Calculations on In3AlGaPAs4 (C2) (-3% biaxial strain in the (100) plane) with HSE yield a lattice constant b of 28.64 Å and a lattice constant c of 5.688 Å.